Computed values

Within r2SCAN, $\mathrm{Si_{Nb}}$ in amorphous O-Nb (28.6 at.% Nb, balance O) (mean over sites) (remark: the same calculation in HSE06 failed its lab check; a learned potential made the glass) is found to have a transition level above valence band (0/-1) of 0.50 eV, a transition level above valence band (-1/-2) of 3.22 eV, a transition level above valence band (-2/-3) of 3.30 eV and a transition level above valence band (-1/-3) of 3.25 eV.
Within r2SCAN+rVV10, amorphous Ta$_{0.1}$Te$_{0.9}$O$_{x}$ (remark: a learned potential made the glass) is found to have a density of 5.871 g/cm³, a Young's modulus of 49.738 GPa, a mean coordination of the cations of 4.301, a mean bond length of 1.971 Å and a formation energy of -1.311 eV/atom.